GGA-PBEsol run on Ag3Na2KO6 (space group C2/m, #12) finished: m_h* (harmonic average over directions) = 1.750 mₑ
PET-MAD-S 1.6 (machine-learned potential) run on CdSnMg2Se4 (space group C2/m, #12) finished: bulk modulus = 60 GPa
WC run on Ti2BiAs (space group R-3m) finished: average DOS within approximately ±0.2 eV of the Fermi level = 0.683 states/eV per atom, average v_F = 2.504 10⁵ m/s
sX-LDA run on Cs2SiF6 (space group Fm-3m), +2% biaxial strain in the (111) plane finished: computed min. direct gap = 9.186 eV